Calculated properties

K$_{3}$FeAs$_{2}$O$_{6}$ [P$\bar{3}$m1, #164] by r²SCAN+U → calculated smallest direct gap 1.83 eV